First-principles data

When an O atom (bonded to 1 In, 2 Ga and 1 Zn; 3.21 Å from the defect) at an O vacancy (charge 0; the missing O was bonded to 1 In and 2 Zn; nearest metals Zn at 1.4 Å, In at 1.7 Å, Zn at 1.8 Å, In at 3.2 Å and Zn at 3.5 Å) in amorphous InGaZnO4 (cooled at 270 K/ps) is calculated with DFT (r2SCAN) (remark: not checked against measurements; a learned potential made the glass; the structure isn't a minimum in HSE06; with the core hole its sign may differ), the O 1s BE shift (initial state only) vs. mean O BE of the defect-free film is -0.04 eV and the initial-state O 1s core-level shift (CLS) from the same atom's binding energy in the pristine structure is -0.06 eV.